First-principles data

AuRbSeS2 [C2/c]; r²SCAN; magnetic moment per atom 0.0 μ_B/atom
Y5Ti3N8 [R-3m]; r²SCAN; magnetic moment per atom 0.0 μ_B/atom
Sn3Pd7Mn2 [I4/mmm]; r²SCAN (remark: the magnetic order is undecided); magnetic moment per atom 0.8 μ_B/atom
NiMo2As [C2/m]; r²SCAN; magnetic moment per atom 0.0 μ_B/atom
Al2Nb3ZrC2 [Cm]; r²SCAN; magnetic moment per atom 0.0 μ_B/atom
Sc2BiO2 [I4/mmm]; r²SCAN; magnetic moment per atom 0.0 μ_B/atom
Nb3Ca2O8 [C2/m]; r²SCAN; magnetic moment per atom 0.0 μ_B/atom
Ir7Mg4As6 [Im-3m]; r²SCAN; magnetic moment per atom 0.0 μ_B/atom